LiGeNO (Pmmn, #59); MACE-MPA-0 (machine-learned potential) (remark: without LO-TO splitting); ω_max(Γ) 602 cm⁻¹